DFT-r2SCAN predicts that an AlRu3Ti2(101) slab (P4/mmm, no. 123) (slab thickness = 8.6 Å) has a density of states within about 0.2 eV of the Fermi level of 0.455 states/eV per atom.